First-principles data

formula; system; functional; result
S_Ru substitution at the Σ3 (112)[11̄0] STGB in CsCl-type RuAl; 2.29 solute atoms per nm²; r²SCAN; "d_min(S-Ru) 2.33 Å; d_min(S-Al) 2.43 Å; q_Bader(S solute) -1.16 e; expansion normal to the boundary relative to the clean boundary 0.03 Å"
S impurity at the hcp Ru (112̄1)[11̄00] symmetric tilt GB; substituting for Ru, 4.77 solute atoms per nm²; r²SCAN; "d_min(S-Ru) 2.31 Å; q_Bader(S solute) -0.54 e; expansion normal to the boundary relative to the clean boundary -0.08 Å"